Computed values

Compound  Symmetry  Case  Method  Remark  Surface energy [J m-2]
La3Cu3BiSb3  C2  (11-2) surface  r²SCAN  may be polar  0.99